Computed values

formula, symmetry, theory, remark, 11 component of the elastic stiffness tensor in Voigt notation [GPa], 12 component of the elastic stiffness tensor in Voigt notation [GPa], 13 component of the elastic stiffness tensor in Voigt notation [GPa], 33 component of the elastic stiffness tensor in Voigt notation [GPa], 44 component of the elastic stiffness tensor in Voigt notation [GPa], 66 component of the elastic stiffness tensor in Voigt notation [GPa]
BaIrPdAs2, "I-4m2, No. 119", r²SCAN, elastically unstable, 124, 34.2, 60.6, 91.4, 22.3, -17.0